At the LDA level, the (010) face of bismuth selenochloride [Pnma] (4.2 Å slab) shows an IP of 6.07 eV.

According to PBE+rVV10L, FeSi-type chromium monosilicide (remark: doubtful: it includes the strain energy of another functional's geometry) has a formation energy from the elements of -0.30 eV atom⁻¹. Experimentally, it has a formation enthalpy of -15 kcal/mol (298 K).

According to PBEsol, Ta₂MoSiN₂ [Amm2] has a computed bandgap of 0.00 eV.

According to PBEsol, Sc₂NbVAl₄Sb₄ [C222] has an average DOS within approximately ±0.4 eV of the Fermi level of 0.541 states/eV per atom and a mixing energy relative to ScVAl₂Sb₂ and ScNbAl₂Sb₂ in the F222 structure of -0.674 meV per atom.